Calculated properties

[r2SCAN ΔSCF on r2SCAN+rVV10 geometries] bare (10-10) face of GaN, I atom (bonded to Ga of the surface) of reacted SiH2I2 (split into H2ISi (on Ga and N) and I (on Ga)), coverage 1.01 per nm² (remark: not checked against measurements; other products may be lower): I 3d5/2 XPS chemical shift referenced to the I atom bonded to Si in the free SiH2I2 molecule = -2.16 eV, initial-state contribution to the I 3d5/2 core-level shift relative to I bonded to Si in gas-phase SiH2I2 = -0.50 eV, screening contribution to the I 3d5/2 binding energy shift with respect to I bound to Si in gaseous SiH2I2 = -1.66 eV
[RPBE ΔSCF on r2SCAN+rVV10 geometries] (2×2)-O_fcc/Ir(111) at θ_O = 0.25, I atom (bonded to 3 Ir of the surface) of reacted TiI4 (split into I3Ti (on Ir and O) and I (on Ir)), coverage 0.98 per nm² (remark: not checked against measurements; other products may be lower): core-level I 3d5/2 binding-energy shift (relative to I bonded to Ti in gaseous titanium tetraiodide, after adding the adsorbate-free surface's work function) = -0.82 eV
[HSE06 ΔSCF on r2SCAN+rVV10 geometries] adsorbate-free Ge(100) with buckled Ge-Ge dimers in a p(2×2) arrangement, I atom (bonded to Ge of the surface) of reacted HI (split into I (on Ge) and H (on Ge)), coverage 0.78 per nm² (remark: not checked against measurements; other products may be lower): I 3d5/2 XPS chemical shift referenced to the I atom bonded to H in the free HI molecule = -3.62 eV
[HSE06 ΔSCF on r2SCAN+rVV10 geometries] α-cristobalite SiO2(101) with 4.9 single silanols per nm², I atom (bonded to Ta; one of 5 alike) of intact adsorbed TaI5, coverage 0.61 per nm² (remark: not checked against measurements): I 3d5/2 core-electron binding-energy shift relative to molecular TaI5 in the gas phase, I bound to Ta, mean over 5 atoms = -0.72 eV
[PBEsol ΔSCF on r2SCAN+rVV10 geometries] clean monoclinic HfO2(-111) surface, I atom (bonded to Hf of the surface; accepting an H bond from O) of reacted HI (split into I (on Hf) and H (on O)), coverage 0.76 per nm² (remark: not checked against measurements; other products may be lower): I 3d5/2 XPS chemical shift referenced to the I atom bonded to H in the free HI molecule = -3.33 eV
[r2SCAN ΔSCF on r2SCAN+rVV10 geometries] clean NiSi(010) surface (indexed in Pnma with b as the shortest axis), I atom (bonded to Si, and to Ni of the surface) of intact adsorbed SiI4, coverage 0.89 per nm² (remark: not checked against measurements; the thin slab distorts; the surface is metastable, as it has a lower form; partly dissociated, with a bond stretched by over 18%; at best metastable, as a reacted form is lower): I 3d5/2 BE shift (after adding the work function of the surface without adsorbates, reference: I attached to Si in SiI4 vapor) = -2.20 eV, I 3d5/2 BE shift, initial-state part (adsorbate-free surface WF added, reference: I bonded to Si in gas-phase SiI4) = 0.33 eV, I 3d5/2 BE shift due to final-state effects, referenced to I bound to Si in SiI4 vapor (WF of the adsorbate-free surface added to the BE) = -2.53 eV